Simulation summary

| compound | symmetry | system | theory | remark | result |
|---|---|---|---|---|---|
| PdTeSe | P3m1 | superlattice, 3/3 stacking | mBEEF | - | density of states within about 0.4 eV of the Fermi level 0.455 states/eV per atom |
| MnFeIr₄Co₂ | Pmmm | superlattice, 2/2 stacking | r²SCAN+rVV10 | not the ground state; doubtful | density of states within about 0.4 eV of the Fermi level 0.991 states/eV per atom; spin polarisation near the Fermi level 16.21 %; largest spin moment on one atom 3.267 μB; orbital moment of the most magnetic element 0.059 μB |
| Sc₃Cu₂ | P3̄m1 | - | HSE06 hybrid DFT | - | calculated band gap 0.00 eV |
| Zr4CoIr | I422 | - | PBEsol+DMFT | - | calculated band gap 0.00 eV |
| ZrI2Cl | Ama2 | - | r²SCAN+D3(BJ) | - | lattice constant a 6.338 Å; lattice constant b 7.284 Å; lattice constant c 12.38 Å; density 4.422 g/cm³; mean distance to the nearest neighbour 2.735 Å; mean distance from Zr to its 8 nearest neighbours 2.884 Å |
| SnHgSe₂ | - | 2D sheet, bilayer, 0° twist, Se atop Se | EV93 | doubtful | ionization potential 3.70 eV |
| PbAt₂ | - | 2D sheet, 180°-twisted bilayer, At-on-At stacking | HSE12 | - | calculated smallest direct gap 2.955 eV |
| Rh₃Mg₂In | P4/mmm | - | r2SCAN meta-GGA | - | formation energy -0.53 eV per atom |
| MoWSiGe3 | Amm2 | 1 + 1 superlattice | DFT-LDA | - | density of states within about 0.4 eV of the Fermi level 0.237 states/eV per atom |
| Ti₂W₄MnCo | P2₁/m | superlattice, 2/2 stacking | vdW-DF2 | - | density of states within about 0.4 eV of the Fermi level 0.757 states/eV per atom; spin polarisation near the Fermi level 8.29 %; largest spin moment on one atom 0.825 μB |
| Sc₃SiS₂ | Immm | - | TM | doubtful: it includes the strain energy of another functional's geometry | formation energy -1.62 eV per atom |
| ordered PdAl₀.₅Ga₀.₅ | P4/mmm | superlattice, 3/3 stacking | r2SCAN meta-GGA | - | formation energy -0.73 eV per atom |